Computed values

When H3PO4 + SiF(OH)2(CH2SiH3) → SiH3(CH3) + SiF(OH)2(OP(O)(OH)2) in aqueous solution (solutes in molecular (undissociated) form, 1 M in pure water, implicit solvation only) is calculated with r²SCAN-D4/SMD//B3LYP-D4 (remark: checked against only a few measurements), the change in Gibbs energy on reaction at 25 °C is -81.2 kJ mol⁻¹.
We ran LC-ωPBE-D3(BJ)/SMD//B3LYP-D4 on the aqueous reaction HOOCCOOH + Ti(OH)3(OTi(OH)3) → Ti(OH)3(OC(O)(C(O)(OH))) + Ti(OH)4 (undissociated molecules at 1 mol/L in pure water, no explicit solvent) (remark: checked against only a few measurements) and found that its change in Gibbs energy on reaction at 25 °C is 7.5 kJ mol⁻¹.
We ran DLPNO-CCSD(T)/CBS//B3LYP-D4 plus ωB97M-V/SMD solvation on the aqueous reaction Br2 + GeH2(GeH3)2 → GeH3Br + GeH2Br(GeH3) (undissociated molecules at 1 mol/L in pure water, no explicit solvent) (remark: checked against only a few measurements) and found that its change in Gibbs energy on reaction at 25 °C is -232.7 kJ mol⁻¹.
When the transformation of HBr plus AlCl2(AsH2)(H2O) into AsH3 plus AlBrCl2(H2O) under aqueous conditions (solutes in molecular (undissociated) form, 1 M in pure water, implicit solvation only) is calculated with r²SCAN-D4/SMD//B3LYP-D4 (remark: checked against only a few measurements), the change in Gibbs energy on reaction at 25 °C is -105.9 kJ mol⁻¹.
We ran DLPNO-CCSD(T)/CBS//B3LYP-D4 plus ωB97M-V/SMD solvation on the aqueous reaction SiH2F(SiH3) + H2O2 → H2O + SiHF(OH)(SiH3) (undissociated molecules at 1 mol/L in pure water, no explicit solvent) (remark: checked against only a few measurements) and found that its change in Gibbs energy on reaction at 25 °C is -449.8 kJ mol⁻¹.
We ran PBE0-D3(BJ)/SMD//B3LYP-D4 on the aqueous reaction HF + H7FO12Si8 (SMILES F[Si]12O[SiH]3O[SiH]4O[SiH]5O[SiH](O3)O[SiH](O[SiH](O5)O[SiH](O4)O1)O2) → H8F2O12Si8 (SMILES O[SiH]1O[SiH]2O[SiH]3O[SiH](O1)O[SiH]1O[SiH](O3)O[SiH](O2)O[Si](F)(F)O1) (solutes in molecular (undissociated) form, 1 M in pure water, implicit solvation only) (remark: checked against only a few measurements; the continuum hydrates HF too weakly) and found that its change in Gibbs energy on reaction at 25 °C is 0.3 kJ mol⁻¹.
We ran ωB97M-V/C-PCM//B3LYP-D4 on the transformation of H2O plus Si(OH)3(SiH2F) into SiH3F plus Si(OH)4 under aqueous conditions (solutes in molecular (undissociated) form, 1 M in pure water, implicit solvation only) (remark: checked against only a few measurements) and found that its change in Gibbs energy on reaction at 25 °C is -141.1 kJ mol⁻¹.
When the aqueous reaction NH2OH + GeH(SiH3)3 → GeH(ONH2)(SiH3)2 + SiH4 (undissociated molecules at 1 mol/L in pure water, no explicit solvent) is calculated with r²SCAN-D4/SMD//B3LYP-D4 (remark: checked against only a few measurements), the change in Gibbs energy on reaction at 25 °C is 14.3 kJ mol⁻¹.
When the aqueous reaction HF + TiF3(OSi(OH)3) → Si(OH)4 + TiF4 (undissociated molecules at 1 mol/L in pure water, no explicit solvent) is calculated with ωB97M-V/SMD//B3LYP-D4 (remark: checked against only a few measurements; the continuum hydrates HF too weakly), the change in Gibbs energy on reaction at 25 °C is -27.1 kJ mol⁻¹ and the electronic energy of reaction is -17.3 kJ mol⁻¹.
When the transformation of H2O plus HfF3(NH2) into NH3 plus HfF3(OH) under aqueous conditions (solutes in molecular (undissociated) form, 1 M in pure water, implicit solvation only) is calculated with ωB97M-V/C-PCM//B3LYP-D4 (remark: checked against only a few measurements), the change in Gibbs energy on reaction at 25 °C is -69.7 kJ mol⁻¹.
When the transformation of Br2 plus GeH2(SiH3)2 into SiH3Br plus GeH2Br(SiH3) under aqueous conditions (solutes in molecular (undissociated) form, 1 M in pure water, implicit solvation only) is calculated with PBE0-D3(BJ)/SMD//B3LYP-D4 (remark: checked against only a few measurements), the change in Gibbs energy on reaction at 25 °C is -245.6 kJ mol⁻¹.
We ran PBE0-D3(BJ)/SMD//B3LYP-D4 on the solution-phase reaction H3PO4 + Al(NH2)2(NH3)(NHAl(NH2)2(NH3)) → P(O)(OH)2(OAl(NH2)2(NH3)) + Al(NH2)3(NH3) (solvent: water) (solutes in molecular (undissociated) form, 1 M in pure water, implicit solvation only) (remark: checked against only a few measurements) and found that its change in Gibbs energy on reaction at 25 °C is -154.2 kJ mol⁻¹.
We ran r²SCAN-D4/SMD//B3LYP-D4 on the reaction producing InCl2(OOH)(H2O) plus In(OH)3(H2O) from In(OH)2(OInCl2(H2O))(H2O) and H2O2 in aqueous medium (solutes in molecular (undissociated) form, 1 M in pure water, implicit solvation only) (remark: checked against only a few measurements) and found that its change in Gibbs energy on reaction at 25 °C is 49.1 kJ mol⁻¹.
When the transformation of HOCl plus SiH3(GeH3) into HCl plus GeH2(OH)(SiH3) under aqueous conditions (solutes in molecular (undissociated) form, 1 M in pure water, implicit solvation only) is calculated with DLPNO-CCSD(T)/CBS//B3LYP-D4 plus ωB97M-V/SMD solvation (remark: checked against only a few measurements), the change in Gibbs energy on reaction at 25 °C is -270.0 kJ mol⁻¹.
We ran PBE0-D3(BJ)/SMD//B3LYP-D4 on the reaction CH3C(O)OOH(aq) + SiF3(Si(GeH3)(SiH3)2)(aq) → CH3COOH(aq) + SiF3(OSi(GeH3)(SiH3)2)(aq) (solutes in molecular (undissociated) form, 1 M in pure water, implicit solvation only) (remark: checked against only a few measurements) and found that its change in Gibbs energy on reaction at 25 °C is -476.1 kJ mol⁻¹.
When the aqueous reaction S(O)2(OH)(OOH) + SiH(OH)2(SiH3) → H2SO4 + SiH(OH)2(OSiH3) (undissociated molecules at 1 mol/L in pure water, no explicit solvent) is calculated with LC-ωPBE-D3(BJ)/SMD//B3LYP-D4 (remark: checked against only a few measurements), the change in Gibbs energy on reaction at 25 °C is -562.6 kJ mol⁻¹.
We ran r²SCAN-D4/SMD//B3LYP-D4 on the transformation of Si(CH3)2(OSiH3)(CH2CH3) plus HF into SiF(CH3)2(CH2CH3) plus SiH3(OH) under aqueous conditions (solutes in molecular (undissociated) form, 1 M in pure water, implicit solvation only) (remark: checked against only a few measurements; the continuum hydrates HF too weakly) and found that its change in Gibbs energy on reaction at 25 °C is -38.0 kJ mol⁻¹.
When the aqueous reaction HF + H10F2N4Si4 (SMILES F[Si]1(F)N[SiH2]N[SiH2]N[SiH2]N1) → SiF3(NHSiH2NHSiH2NHSiH2NH2) (solutes in molecular (undissociated) form, 1 M in pure water, implicit solvation only) is calculated with ωB97M-V/C-PCM//B3LYP-D4 (remark: checked against only a few measurements), the change in Gibbs energy on reaction at 25 °C is -30.2 kJ mol⁻¹.
We ran ωB97M-V/C-PCM//B3LYP-D4 on the reaction HF + Ta(O)(OH)2(NHTa(O)(OH)2) → Ta(O)(OH)2(NH2) + Ta(O)F(OH)2 in aqueous solution (solutes in molecular (undissociated) form, 1 M in pure water, implicit solvation only) (remark: checked against only a few measurements) and found that its change in Gibbs energy on reaction at 25 °C is -76.5 kJ mol⁻¹.
We ran PBE0-D3(BJ)/SMD//B3LYP-D4 on the aqueous reaction H2O + C6H10O3Si2 (SMILES O[Si](O)(O[SiH3])c1ccccc1) → SiH3(OH) + C6H8O3Si (SMILES O[Si](O)(O)c1ccccc1) (solutes in molecular (undissociated) form, 1 M in pure water, implicit solvation only) (remark: checked against only a few measurements) and found that its change in Gibbs energy on reaction at 25 °C is 6.5 kJ mol⁻¹.